Computed values

Q: What does r2SCAN+rVV10 give for rock salt columbium carbide?
A: The net magnetic moment μ is 0.00 μB per atom.

Task: estimate the r2SCAN meta-GGA result for LiNiN (space group Pmc2_1).
Answer: net magnetic moment μ 0.00 μB per atom

Q: What does r2SCAN meta-GGA give for NbPd (space group P4/mmm)?
A: The net magnetic moment μ is 0.00 μB per atom.

Q: What does r2SCAN meta-GGA give for LiCaSb (space group P6_3/mmc)?
A: The net magnetic moment μ is 0.00 μB per atom.

Q: What does r2SCAN+U give for calcium fluosilicate (space group R-3)?
A: The net magnetic moment μ is 0.00 μB per atom.

Task: estimate the r2SCAN+rVV10 result for Cs4HfSiP4 (space group C2).
Answer: net magnetic moment μ 0.00 μB per atom

Q: What does r2SCAN+D4 give for NbO2I (space group Pnma)?
A: The net magnetic moment μ is 0.00 μB per atom.

Q: What does GGA-PBEsol give for calcium zirconium trioxide (space group R3c)?
A: The net magnetic moment μ is 0.00 μB per atom.